When HfGeSe₄ in I4₁/a (uniaxial [100] strain of +1.2%) is calculated with hybrid DFT (HSE06), the density of states within about 0.4 eV of the Fermi level is 0.131 states/eV per atom, the energy relative to the unstrained cell is 1.191 meV/atom and the uniaxial stress, positive in tension is 1.419 GPa.
We ran DFT-PBEsol on AgScZr2 in P4mm and found that its formation energy is -0.12 eV per atom.
We ran HSE06+D3(BJ) on SnZnSe2 in R3m (at 4 GPa) and found that its theoretical band gap is 0.44 eV.
When Fr2Ag3Au3S4 in P-1 is calculated with hybrid DFT (HSE06), the theoretical band gap is 2.46 eV.